Calculated properties

compound	system	functional	remark	energy of the heaped or upright form less the flat-lying form [eV]
Sn_4 cluster adsorbed on the α-cristobalite SiO$_2$(101) surface at a coverage of 4.9 single silanols/nm²	unreacted on the surface	DFT (PBEsol)	the same calculation in r2SCAN+rVV10 missed its lab check	-0.08
supported W_4 cluster on bare TiN(100)	unreacted on the surface	r2SCAN+rVV10	this method missed its lab check; the program warned about an electronic state	2.22